crystal & space group & case & functional & remark & formation energy [eV] \\
\hline
CdAl2SnO6 & P-3m1 & neutral O vacancy (next to 1 Al), 30-atom cell, from the pure elements & r2SCAN+D3(BJ) & doubtful & 2.86 \\
Co3S2Sn2 & R-3m & neutral Sn_{Co}, pure-element reservoirs, 28-atom supercell & PET-OMat-S (machine-learned potential) & - & 3.35 \\
Mg3Cu5 & C222 & neutral Mg vacancy (next to 8 Cu and 4 Mg), 32-atom cell, Mg-rich & revPBE+D3(BJ) & doubtful: it includes the strain energy of another functional's geometry & 1.38 \\
tetragonal F2Zn & - & neutral O_{i}, Zn-rich environment, 24 atoms per supercell & SevenNet-l3i5 (machine-learned potential) & - & 2.98 \\